According to hybrid DFT (HSE06), WCaSrBaO6 [Cm] (remark: doubtful: the cell and its end members may not have kept one structure) has a ΔH_mix relative to Ba2CaWO6 (C2/m) and Sr2CaWO6 (C2/m) of 7.892 meV per atom.